First-principles data

- monoclinic ZrO2 (space group P21/c), (V_O + Ti_Zr) complex, charge +1, spin 1/2, on the O site with 3 Zr at a mean 2.09 Å, about C1 symmetry, nucleus: Zr with 7 O at 2.07 to 2.31 Å, 3.34 Å from the atom with the most spin: HSE (remark: hardly checked against measurements for such a metal; the isotropic part is numerically unsure by about 3 MHz; the isotropic part lacks core polarization) isotropic ⁹¹Zr HFCC -5.85 MHz